Simulation summary

Q: What does r²SCAN give for the (111) surface of Ca3Ni4Ge4 (space group I-43m) (no spin)?
A: The specific surface energy is 1.30 J/m2.

Task: estimate the r²SCAN result for the (112) surface of AcGe2 (space group I41/amd).
Answer: specific surface energy 0.64 J/m2

Q: What does r²SCAN give for orthorhombic MgAg7Zn4(1 1 2) surface (space group Cmmm, no. 65)?
A: The specific surface energy is 1.04 J/m2.

Task: estimate the r2SCAN+rVV10 result for orthorhombic Sm2Cd3Sn3(1 1 1) surface (space group Pmmm, no. 47).
Answer: specific surface energy 1.05 J/m2

Q: What does r²SCAN give for rhombohedral Mn3Fe3Si2(0001) surface (space group R3m, no. 160)?
A: The specific surface energy is 2.36 J/m2.

Task: estimate the r²SCAN result for monoclinic Co3Ge5Si(1 1 2) surface (space group C2/m, no. 12).
Answer: specific surface energy 1.10 J/m2

Q: What does r²SCAN give for hexagonal MoSn2(10-11) surface (space group P6222, no. 180)?
A: The specific surface energy is 1.11 J/m2.

Q: What does r²SCAN give for the (116) surface of PrCo2Ge2 (space group I4/mmm) (no spin)?
A: The specific surface energy is 1.49 J/m2.

Q: What does r²SCAN give for monoclinic Ta4Nb4Ru(1 1 -2) surface (space group C2/m, no. 12)?
A: The specific surface energy is 2.75 J/m2.

Task: estimate the r²SCAN result for tetragonal HfRh2Au(1 0 0) surface (space group P4/mmm, no. 123).
Answer: specific surface energy 2.23 J/m2

Q: What does r²SCAN give for cubic Laves phase ZrCo2(2 1 1) surface?
A: The specific surface energy is 2.41 J/m2.

Q: What does r²SCAN give for tetragonal Ho5Tl2Ga(1 1 2) surface (space group I4/mcm, no. 140)?
A: The specific surface energy is 1.13 J/m2.

Task: estimate the r²SCAN result for orthorhombic strontium zinc oxide(0 1 2) surface (space group Pnma, no. 62).
Answer: specific surface energy 1.10 J/m2

Q: What does r²SCAN give for orthorhombic Tb3Au3Ga8(1 3 0) surface (space group Immm, no. 71)?
A: The specific surface energy is 0.98 J/m2.

Task: estimate the r²SCAN result for CuPt-ordered Ga0.5Al0.5As(10-11) surface (remark: may be polar).
Answer: specific surface energy 1.00 J/m2

Task: estimate the r2SCAN+rVV10 result for the (010) surface of Cd2TeS (space group Cm).
Answer: specific surface energy 0.43 J/m2

Q: What does PBEsol give for rhombohedral Ti5Hg2C3(01-12) surface (space group R-3m, no. 166)?
A: The specific surface energy is 1.98 J/m2.

Task: estimate the r²SCAN result for hexagonal CaPd5(20-21) surface (space group P6/mmm, no. 191).
Answer: specific surface energy 1.41 J/m2

Task: estimate the r2SCAN+U+rVV10 result for rhombohedral Na3CuF6(01-12) surface (space group R-3, no. 148).
Answer: specific surface energy 0.54 J/m2

Q: What does RPBE give for Chevrel Mo3Se4(11-23) surface?
A: The specific surface energy is 0.20 J/m2.

Q: What does r²SCAN give for the (101) surface of MnCu12Ga3 (space group P4/mmm)?
A: The specific surface energy is 1.66 J/m2.

Q: What does r²SCAN give for the (100) surface of Cd2BeO3 (space group Cmc21)?
A: The specific surface energy is 0.91 J/m2.

Q: What does r2SCAN+rVV10 give for monoclinic Sc5Ru(2 0 1) surface (space group C2/m, no. 12)?
A: The specific surface energy is 1.51 J/m2.

Task: estimate the r²SCAN result for the (110) surface of BaCu2O2 (space group I41/amd).
Answer: specific surface energy 0.80 J/m2

Q: What does r2SCAN+rVV10 give for hexagonal Ba3Bi2MgO9(10-11) surface (space group P63/mmc, no. 194) (remark: perhaps lowered by a distortion)?
A: The specific surface energy is 1.19 J/m2.

Q: What does r²SCAN give for hexagonal Ca4Mg3H14(0001) surface (space group P-62m, no. 189)?
A: The specific surface energy is 0.71 J/m2.

Q: What does r²SCAN give for cubic antiperovskite Ca3SbN(2 1 1) surface?
A: The specific surface energy is 1.07 J/m2.

Q: What does r²SCAN give for cubic Sr4Bi3(3 3 2) surface (space group I-43d, no. 220)?
A: The specific surface energy is 0.55 J/m2.

Task: estimate the r²SCAN result for cubic Nb6RhPd(2 2 1) surface (space group Pm-3, no. 200).
Answer: specific surface energy 2.61 J/m2

Task: estimate the r²SCAN result for the (010) surface of TiGe11N16 (space group Pm).
Answer: specific surface energy 2.33 J/m2

Q: What does r²SCAN give for cubic CaHg3Sn(2 2 1) surface (space group Pm-3m, no. 221)?
A: The specific surface energy is 0.42 J/m2.

Q: What does r2SCAN+rVV10 give for triclinic RbTlS4(0 1 0) surface (space group P1, no. 1)?
A: The specific surface energy is 0.22 J/m2.